crystal; symmetry; case; method; remark; result
clean (110) surface of molybdenum; -; gain peak (mostly the Si-H stretch of SiH bonded to four Mo) in the infrared difference spectrum (after less before, reacting groups only, field normal to the surface, 20 cm-1 line width) of the step SiH3* → SiH2* + H* (earlier: SiH4 dissociates at its bond to H), supercell cross-section 1.1 nm²; r2SCAN+rVV10; "such values missed their lab check in r2SCAN+rVV10; the product may have lower forms"; harmonic normal-mode frequency 2180 cm^-1
Al4Ca; I4/mmm; rearranged defect that began as C on Ca's site; RPBE; "not checked against measurements; a host atom left its site as it relaxed; may depend on the cell's size"; "formation energy relative to the most stable C site in the extreme Al-rich limit, where a native defect has zero formation energy 0.11 eV; formation energy relative to the most stable C site in the extreme Ca-rich limit, where a native defect has zero formation energy 2.98 eV; formation energy above that of the most favorable C site, for chemical potentials at the middle of their allowed range 1.39 eV"
hydrolytic cleavage of the tantalum–oxygen bond of the Ta2O5 model compound TaO(OH)2-OTaO(OH)2 by H2O in an aqueous medium; -; hydrolysis, 1 extra explicit water, pure water; PBE0-D3(BJ)/SMD//B3LYP-D4; "this method missed its lab check; includes the metal's uptake of water; the metal may hold too few waters; forms with a further bridge, which can be much lower, were left out"; "G_rel of the reactant complex (RC) at 25 °C, with the infinitely separated reactants set to zero -29.2 kJ/mol; product-complex free energy at 25 °C, referenced to the free reactants 17.4 kJ/mol"
single Ta adatom on clean Ge(100)-p(2×2) with buckled dimers; -; -; PBEsol; "the same calculation in r2SCAN+rVV10 missed its lab check on metal adatoms; it lies within the top layers, so is no ordinary adatom"; E_ad, free-atom reference (negative for exothermic adsorption) -7.297 eV
aqueous cleavage of the Si-C bond of Si(OH)3-CF3 (a cluster model of a low-k film, as made or after a plasma) by water; -; model with 3 extra explicit waters, reacting associatively in pure water; r2SCAN-D4/SMD//B3LYP-D4; this method missed its lab check; "G_rel of the reactant complex (RC) at 25 °C, with the infinitely separated reactants set to zero -0.8 kJ/mol; G(TS1) − G(separated reactants) for Si–O formation at 25 °C 23.7 kJ/mol; Gibbs free energy change for forming the intermediate adduct from the separated reactants at 25 °C 17.8 kJ/mol; ΔG‡ of TS2 for Si–C cleavage with 2 H transfers at 25 °C, measured from the separated reactants 88.0 kJ/mol; product-complex free energy at 25 °C, referenced to the free reactants -106.1 kJ/mol"
free-standing (0001) La2O3 slab (hexagonal, P-3m1) comprising 6 cation layers; -; indexed on a 3.9 × 3.9 × 6.1 Å cell, 2×2 cell, bare, doped with 2 N for O and 1 O vacancy per 53 Å² cell, dopants in the second cation layer; r2SCAN+rVV10; not checked against measurements; "dissolution energy of N from NH3 with formation of H2O 4.080 eV per N; change in the vacuum level difference across the slab relative to the undoped slab (surface closer to the dopants minus surface farther away) -0.47 eV"
zinc blende Al0.67Sc0.33N with Zn on 4.17% of the cation sites and O on 4.17% of the anion sites; -; stress-free, one quasi-random Al30Sc16Zn2N46O2 cell; r2SCAN+rVV10; -; "effective CN of N 3.8; mean interatomic distance from N to its bonded neighbors 1.950 Å; effective CN of O 3.3; mean interatomic distance from O to its bonded neighbors 1.973 Å"
the reaction AlCl2* → AlCl* + Cl* on Al-terminated Ni2Al3(10-11); -; -; optB88-vdW//rev-vdW-DF2; the same calculation in rev-vdW-DF2 missed its lab check; reaction barrier measured from the adsorbed reactant 0.20 eV
rutile TiO2; P42/mnm; Co on Ti's site, charge -1, spin 2, about D2h symmetry; DD-PBE0 on HSE06 geometries; the ground state is unsure; "N↑ − N↓ summed over all Co atoms 3.10 electrons; N↑ − N↓ summed over all O atoms 0.82 electrons; N↑ − N↓ summed over all Ti atoms 0.08 electrons"
(111) face of bare iridium; -; ordered monolayer of the carboxylic acid C12H24O3 (R-COOH → RCOO* + ½ H2, R = 11-hydroxyundecyl), 5.24 molecules/nm², 1 per cell; rev-vdW-DF2; "this kind of calculation missed its lab check; such tilts were far too large"; tilt angle of the tails relative to the surface normal 29 deg
polar o-Hf0.5Zr0.5O2 co-doped on the cation sublattice with Y (6.25%) and P (6.25%); -; mechanically free, single Hf14Zr14Y2P2O64 SQS, monodomain, long axis as 1, polarization as 3, sign of P taken from the fluorite reference; PBEsol; "not checked against measurements; functionals disagree widely"; "d33 0.5 pm/V; clamped-film piezoelectric coefficient d33,f along c -1.93 pm/V"
the aqueous oxidation of the Si-Ge bond of Si(OH)2F-GeH3 (a cluster model of SiGe) by H2O2; -; 3 further explicit waters, etchant at 1 mol/L, multistep oxidation; ωB97M-V/SMD//B3LYP-D4; this method missed its lab check; "electronic complexation energy (reactant complex minus separated reactants) -43.6 kJ/mol; electronic energy of the first saddle point (Si–O bond making with H transfer) relative to the separated-reactant asymptote -9.7 kJ/mol; ΔE_elec of the intermediate (adduct) vs. separated reactants -12.9 kJ/mol; SCF energy of TS2 relative to the separated reactants, Ge-O bond making, Si-Ge and O-O bond rupture with H transfer 25.1 kJ/mol; electronic energy of the product complex relative to the isolated reactants -520.8 kJ/mol"
WS2 (tungsten disulphide); -; primary S recoil, 2H phase, one run with a 9.09 eV PKA bonded to 3 W atoms, 150-atom cell at 0 K, r2SCAN+rVV10 lattice constants, PKA launched ~3° off [000-1] and 128° from the vector to a bonded neighbour, aimed 0.2 Å wide of the W atom 4.7 Å in front; r2SCAN molecular dynamics; -; "potential energy relative to the perfect crystal at 4.37 fs 0.68 eV; potential energy relative to the perfect crystal at 5.95 fs 1.14 eV; potential energy relative to the perfect crystal at 9.26 fs 2.20 eV; potential energy relative to the perfect crystal at 12.83 fs 3.34 eV; potential energy relative to the perfect crystal at 18.92 fs 5.08 eV; potential energy relative to the perfect crystal at 26.47 fs 6.74 eV"
rutile TiO2 with 1 Mg_Ti and 1 V_O per 8-f.u. cell; -; lowest-energy configuration found, (101) film coherently strained to SnO2, space group P1; r2SCAN+rVV10; "not checked against measurements; for one orientation of the dopants; the film keeps a shear from its dopants' order"; "strain applied to the film plane via the basal-plane lattice parameter (tension positive) 3.23 %; in-plane strain imposed via lattice parameter c (positive = tensile) 7.34 %"
cubic yttrium(III) oxide; Ia-3, #206; germanium-germanium pair (GeY–GeY), charge -1, spin 1/2, on the Y site with 6 O at a mean 2.28 Å and the Y site with 6 O at a mean 2.28 Å, about C1 symmetry, nucleus: Ge with 3 O at 1.92 to 2.03 Å, part of the defect, 3.73 Å from the atom with the most spin; PBEsol on HSE06 geometries; this charge is never the stable one; "nuclear quadrupole coupling constant C_Q of ⁷³Ge 53.7 MHz; atomic spin population (Voronoi partitioning) 0.002 electrons"
reaction TiBr4* → TiBr3* + Br* on Al-terminated γ-TiAl(110) precovered with 6.6 C2H5 per nm²; -; cell cross-section 1.37 nm^2; r2SCAN+rVV10//rev-vdW-DF2; "the same calculation in rev-vdW-DF2 missed its lab check on clean surfaces' barriers; the surface itself rearranges; the energy of spin polarization is rev-vdW-DF2's; the program warned about an electronic state; the barrier may be too high, as the path starts above the reactants' lowest state; the layer rearranges into a higher form than its reference, and a lower one may exist; may include a further rebuilding of the surface; the slab's lower magnetic state isn't used"; reaction barrier measured from the adsorbed reactant 2.08 eV
ordered Hf0.5Zr0.5O2; Pc, #7; yttrium-vacancy pair (YZr–VO), polar orthorhombic phase, Hf and Zr in alternate (001) planes, charge +2, spin 1/2, on the O site with 1 Hf and 2 Zr at a mean 2.11 Å, about C1 symmetry, nucleus: Hf with 7 O at 2.05 to 2.22 Å, 2.14 Å from the atom with the most spin; r2SCAN on HSE06 geometries; -; atomic spin population (Voronoi partitioning) -0.017 electrons
rock salt GaN with P on 2.08% of the anion sites; -; relaxed lattice, Ga48PN47 simulation cell; HSE06 on r2SCAN+rVV10 geometries; not checked against measurements; "valence-band-edge shift from the wurtzite phase, referenced to the anions 0.14 eV; CBM relative to wurtzite CBM (aligned at the anions) -1.39 eV"
α-cristobalite SiO2(101) surface with 4.9 NH2 groups per nm²; -; "etch step (*O)SiF3 + HCl(g) → *OH + SiClF3(g) (HCl breaking the last Si-O back bond; once the site has reacted with 2 HF), supercell cross-section 1.63 nm²"; r2SCAN+rVV10; the surface is metastable, as it has a lower form; "E_HOMO − E_vac of the slab (after the step, any gaseous product desorbed) -6.01 eV; lowest unoccupied eigenvalue of the reacted slab, referenced to the vacuum level, with no gas-phase products present -0.55 eV; change in outward dipole moment per cell after the reaction step and removal of any gaseous product, relative to the surface before the step 0.24 e Å"
Cu (copper); Fm-3m, #225; decohesion at a (111) layer of aluminum atoms substituting for copper, 9.04 Al atoms/nm² (1 per 2 primitive surface cells), charge-neutral supercell, cleaved between atomic layers 2.06 Å apart; RPBE on rescaled r2SCAN geometries; not checked against measurements; relaxed work of separation W_sep (both surfaces combined) 2.03 J m-2
NiAl (nickel monoaluminide); Pm-3m, #221; vacancy-assisted yttrium migration, substitutional on the Al site, paired with V_Al; optB86b-vdW on r2SCAN geometries; the same calculation in r2SCAN missed its lab check; extrinsic diffusion activation energy (fixed vacancy concentration) 1.39 eV
bixbyite indium sesquioxide; -; molybdenum-silicon pair (MoIn–SiIn), charge +2, spin 1, on the In site with 6 O at a mean 2.19 Å and the In site with 6 O at a mean 2.19 Å, about C1 symmetry, nucleus: Mo with 6 O at 1.92 to 2.27 Å, part of the defect and with the most spin; HSE06; not checked against measurements; "eQV_zz/h for ⁹⁵Mo 7.28 MHz; quadrupolar asymmetry parameter η_Q 0.40"
HfC; Fm-3m; in tension along [110], other stresses relaxed; r²SCAN; past the first instability in r2SCAN; "[001] lateral strain at a longitudinal tensile strain of 32.5% -5.1 %; [001] lateral strain at a longitudinal tensile strain of 35% -5.1 %"
α-AlF3(01-12) at its fivefold site; -; ligand transfer F* + SiCl(CH3)3 → Cl* + SiF(CH3)3, which hands Cl to a top Al atom (originally bonded to 5 F), 1.92 nm² cell; HSE06-D3(BJ)//r2SCAN+rVV10; "r2SCAN+rVV10 missed its lab check on barriers; a more strongly bound state lies off this path; the ligand ends on another atom"; max_(i<j) (E_j − E_i) along the reaction path, including desorption 1.04 eV
non-crystalline Ga2O3; -; "O atom (bonded to 3 Ga; 2.78 Å from the defect) at an O vacancy (charge 0; the missing O was bonded to 3 Ga; nearest metals Ga at 1.4 Å, Ga at 1.6 Å, Ga at 2.3 Å, Ga at 3.1 Å and Ga at 3.6 Å)"; r²SCAN; "such values missed their lab check; a learned potential made the glass"; "¹⁷O quadrupole coupling constant (C_Q) 4.91 MHz; η_Q 0.80"
gas-phase protonolysis ZnCl2 + (CH3)2NNH2 → Zn(CH3N(CH3)NH)Cl + HCl; -; -; PBE0-D3(BJ)//ωB97X-D3(BJ); -; enthalpy of reaction at 298 K 103.5 kJ/mol
baddeleyite-type hafnium dioxide; -; tin-tantalum pair (SnHf–TaHf), total magnetization (μB): 0 for q = +1, 1 for q = 0, metastable minimum for q = 0; r²SCAN; "one charge is never the lowest (negative U); the host also self-traps holes; such barriers missed their lab check, and real ones can be far lower"; "classical hole-capture energy barrier from the crossing of the configuration-coordinate curves, initial charge 0 1.56 eV; ΔE_b for h⁺ capture (Marcus), initial charge state 0 2.18 eV"
Ru(acac)2(CO)2(ads) → Ru(CH3C(O)CHC(CH2)O)(acac)(CO)2(ads) + H(ads) on Zn-precovered Ru(0001) (15.7 Zn/nm²); -; 1.59 nm² cell, acac: acetylacetonate; harmonic transition-state theory on optB88-vdW//rev-vdW-DF2; "the same calculation in rev-vdW-DF2 missed its lab check on clean surfaces' barriers; may be too fast, as any rise to the separated fragments isn't counted"; "200 °C forward rate constant, log10(k/s⁻¹) -2.8; 300 °C forward rate constant, log10(k/s⁻¹) -0.2; 400 °C forward rate constant, log10(k/s⁻¹) 1.6; log10 γ at 300 °C, γ = reaction probability per gas-surface collision -13.2"
polar Pca2₁ HfO2 containing Ho on 6.25% of cation sites together with compensating O-site vacancies on 1.56% of O sites; -; no applied stress, one SQS realization with cell contents Hf30Ho2O63; LDA; "not checked against measurements; 4f levels left out"; calculated VBM–CBM gap (counting any defect levels) 3.36 eV
non-crystalline Ga-Zn oxide of metal composition Ga:Zn = 5:1; -; "O atom (bonded to 1 Ga and 2 Zn; 2.89 Å from the defect) at an O vacancy holding two H (charge 0; as two H on metals; the missing O was bonded to 3 Ga; nearest metals Ga at 1.7 Å, Ga at 1.9 Å, Ga at 2.0 Å, Ga at 3.2 Å and Zn at 3.2 Å)"; HSE06 on r2SCAN geometries; "such values missed their lab check; a learned potential made the glass; includes a lasting rearrangement of the glass"; ¹⁷O quadrupole coupling constant (C_Q) 4.95 MHz
Al7 B1 N8; Cm, #8; bismuth-for-aluminum substitution, an ordered alloy, on the 4b site with 4 N neighbours at a mean 1.88 Å; HSE06; -; "ZPL (e⁻ capture at q = +1) 3.05 eV; structural relaxation energy after a defect of charge +1 captures an electron 0.79 eV; average phonon energy ⟨ħω⟩ for electron trapping at a defect of charge +1 90 meV; lower-bound Huang-Rhys factor for capture of an electron by the defect with charge +1 8.8; classical ΔE_b for nonradiative electron capture at charge +1 1.60 eV; luminescence band maximum for radiative capture of an electron by the defect with charge +1 2.26 eV"
clean (111) surface of aluminum; -; "surface Al atom (bonded to 9 Al, and to Cl of the adsorbate; 0.2 Å above the adsorbate-free surface's top heavy atom) beside the adsorbed product of the step AlCl3 → AlCl2* + Cl*, coverage 0.91 × 10¹⁴ cm⁻²"; r2SCAN+rVV10; the product may have lower forms; "shortest Al-Al bond distance 2.80 Å; d_max(Al–Al) 2.97 Å; distance from surface Al to the bonded Cl atom of the adsorbate 2.53 Å"